DFT results

## ZnRuNiTa (I-4m2, no. 119)
DFT (r2SCAN) results
interband ε2 (0.5 eV): 34
interband ε2 (0.75 eV): 25
interband ε2 (1 eV): 22
interband ε2 (1.25 eV): 22
interband ε2 (1.5 eV): 23
interband ε2 (2 eV): 27

## Al5CoZr (P4/mmm, no. 123)
DFT (r2SCAN) results
interband ε2 (0.5 eV): 19
interband ε2 (0.75 eV): 24
interband ε2 (1 eV): 16
interband ε2 (1.25 eV): 16
interband ε2 (1.5 eV): 19
interband ε2 (2 eV): 16

## L10-ordered AuFe
DFT (r2SCAN) results
interband ε2 (3 eV): 10
interband ε2 (5 eV): 6.9

## Pd3AuBi2Sb6 (R-3)
DFT (r2SCAN) results
interband ε2 (3 eV): 16
interband ε2 (5 eV): 5.5